{"compound": "AcS", "space_group": "Fm-3m, #225", "method": "r²SCAN+rVV10", "mean atomic volume [Å^3/atom]": 28}
{"compound": "CdSnF6", "space_group": "Pn-3, #201", "method": "TASK", "calculated energy band gap [eV]": 6.5}